We ran r²SCAN+rVV10 on KSrDyWO$_6$ [F$\bar{4}$3m] and found that its energy of formation is -3.02 eV/atom.